- ordered Cs0.5K0.5Te0.5Se0.5 (P3m1): PBEsol mean electron effective mass 0.28 electron masses
- CdI2-type silicon disulfide, +4.5% [0001]/[11-20] shear strain: r2SCAN (remark: doubtful) mean electron effective mass 0.39 electron masses
- Cu2BiAlSe4 (I-42m): N12 mean electron effective mass 0.67 electron masses
- Cu3TaS3Te (R3m): r2SCAN mean electron effective mass 1.16 electron masses
- RbCaRhF6 (F-43m): WC mean electron effective mass 1.79 electron masses
- Bi2GaS4I (C2/m): PBEsol mean electron effective mass 0.38 electron masses
- Mg5HgS4Se2 (P3m1), biaxially strained by -1.5% in the (11-20) plane: LAK mean electron effective mass 0.29 electron masses
- ordered Ga0.875Al0.125Te0.25Se0.75 (P3m1), [1-100] axis strained uniaxially by +2%: r2SCAN+D3(BJ) mean electron effective mass 0.43 electron masses
- ordered Al0.5In0.5SiS3 (P312): LDA mean electron effective mass 0.21 electron masses
- NaBaPbNbO6 (F-43m): TPSS mean electron effective mass 0.28 electron masses
- Na2AuGaF6 (C2/m): r2SCAN mean electron effective mass 0.87 electron masses
- Be4CdS5 (P3m1): GLLB-SC mean electron effective mass 0.98 electron masses
- Li7NbO6 (R3), biaxially strained by +1% in the (11-20) plane: r2SCAN (remark: doubtful) mean electron effective mass 2.86 electron masses
- MgCuAgI4 (Aem2): GFN1-xTB (tight binding) mean electron effective mass 0.42 electron masses
- Sr2Ca2Sb2S (I4/mmm): PBEsol mean electron effective mass 0.24 electron masses
- chalcopyrite cadmium silicon phosphide, biaxially strained by +1.5% in the (001) plane: LDA mean electron effective mass 0.35 electron masses